DFT results

compound  symmetry  system  functional  remark  harmonic vibrational frequency [1/cm]
α-quartz SiO2  P3221  Al on Si's site next to S on O's site, charge +3, C1 symmetry, local vibrational mode: the only one, mainly a stretch of O-S, in a phonon gap  RPBE at r2SCAN's lattice  its lab check passed, but had no case like this; the structure may be metastable in r2SCAN  879